Task: estimate the DFT-PBEsol result for a neutral Co vacancy in Ti5Co3 [P63/mcm] (32-atom cell, Ti-rich).
Answer: formation energy 1.12 eV

Q: What does GAM give for a Ti3Nb2Al2(0001) slab [R-3m] (13.3 Å slab)?
A: The calculated band gap is 0.00 eV.

Q: What does SCAN give for a neutral Zr vacancy defect in ZrSnS3Se [C2/m] (24-atom supercell, elemental reference states) (remark: doubtful: it includes the strain energy of another functional's geometry)?
A: The formation energy is 7.75 eV.

Task: estimate the v2-sregTM result for the (010) surface of Sr3SSe2 [Immm] (6.1 Å film).
Answer: IP 4.68 eV

Q: What does hybrid DFT (HSE06) give for a V2SiN2S2(11-20) slab [P-6m2] (6.0 Å slab) (remark: doubtful)?
A: The electron affinity χ is 5.38 eV.

Task: estimate the DFT-PBEsol result for Fe4SeS5 [C2].
Answer: enthalpy of formation -0.53 eV/atom

Task: estimate the DFT (r2SCAN) result for a (10-10) film of MgIr2Sn2 (about 12 Å thick (on the ordered crystal's own axes)).
Answer: work function Φ 4.64 eV

Task: estimate the MS-PBEl result for a BaCa6(10-10) slab [R-3] (9.5 Å slab).
Answer: work function Φ 2.60 eV

Q: What does SG4 give for Sc5GeS5 [C2/m] (remark: doubtful: it includes the strain energy of another functional's geometry)?
A: The enthalpy of formation is -1.75 eV/atom.

Task: estimate the DFT (r2SCAN) result for Ca2NiAgC [P4/mmm].
Answer: enthalpy of formation -0.21 eV/atom

Q: What does DFT (r2SCAN) give for a neutral Ge vacancy defect in Mg2FeRh4Ge [P4/mmm] (supercell size: 32 atoms)?
A: The average outward displacement of the defect's nearest neighbors is 0.071 Å and the maximum host-atom displacement is 0.090 Å.

Task: estimate the hybrid DFT (HSE06) result for Y3Zn2Si4 [C2/m].
Answer: mean density of states in a window of roughly ±0.4 eV centred on E_F 0.245 states/eV per atom

Q: What does MACE-MPA-0+D3(BJ) (machine-learned potential) give for a neutral Ba vacancy defect (site 2 of 2) in Ba6PtS5 [C2/m] (36-atom supercell, elemental reference states)?
A: The formation energy is 3.90 eV.

Task: estimate the r2SCAN+SOC result for Hf4IrAs [P4/mcc].
Answer: mean density of states in a window of roughly ±0.4 eV centred on E_F 0.784 states/eV per atom

Task: estimate the MGGAC result for a Ru2Si(100) slab [C2/m] (19.4 Å slab).
Answer: mean density of states in a window of roughly ±0.2 eV centred on E_F 0.683 states/eV per atom

Q: What does r2SCAN+D3(BJ) give for Sb7PS12 [Pm]?
A: The volume is 24.0 Å^3/atom.